## WTe2O7 (Pmn21)
r2SCAN+D4 results
energy above competing phases: 65 meV/atom

## LiDyTi2O6 (Pmn21)
r2SCAN meta-GGA results
energy above competing phases: 43 meV/atom

## LiLa2Ga (Fm-3m)
r2SCAN meta-GGA results
energy above competing phases: 33 meV/atom
states at Fermi level: 0.81 per eV per atom

## AgLuTe2 (P-4n2)
r2SCAN meta-GGA results
energy above competing phases: 41 meV/atom

## CuGaGeSiAs4 (I-4)
r2SCAN meta-GGA results
energy above competing phases: -2 meV/atom

## Ti2MnB2 (P4/mbm)
r2SCAN meta-GGA results
energy above competing phases: -3 meV/atom
states at Fermi level: 0.26 per eV per atom

## GaSbCl (P-3m1)
r2SCAN+rVV10 results
energy above competing phases: 77 meV/atom

## K2PdH8F12 (P-1)
r2SCAN+rVV10 results
energy above competing phases: 42 meV/atom

## CaSnS2 (I41/amd)
r2SCAN+rVV10 results
energy above competing phases: 64 meV/atom

## AlNbO3 (P-6m2)
r2SCAN meta-GGA results
energy above competing phases: 0 meV/atom

## CsCo2NbSe6 (C2)
r2SCAN meta-GGA results
energy above competing phases: 27 meV/atom

## K3PO2S2 (Pnma)
r2SCAN+rVV10 results
energy above competing phases: 29 meV/atom